First-principles data

Nb₃P₄ (space group P6₃/mmc, no. 194) was studied in r2SCAN+rVV10, where its magnetic moment per atom equals 0.0 μB/atom.
Within r2SCAN, Ca2NiCoN2 (space group P42/mcm) is found to have a ρ of 4.25 g/cm³, an energy relative to competing phases of 13 meV/atom, an atomisation energy per atom of 4.58 eV/atom and a N(E_F) of 0.28 per eV per atom.